DFT results

Q: What does DFT (PBEsol) give for a neutral Ge-site vacancy (VGe) (next to 1 Ni, 3 Pt and 6 Ti) in orthorhombic Ti4Pt3NiGe4 (Amm2) (24 atoms per supercell, pure elements as reference)?
A: The formation energy E_f is 4.2 eV.

Task: estimate the r²SCAN+SOC result for a neutral Ir-site vacancy (VIr) in tetragonal Ba3Ir4In4 (I-42m) (33 atoms per supercell, pure elements as reference) (remark: doubtful: it includes the strain energy of another functional's geometry).
Answer: formation energy E_f 1.0 eV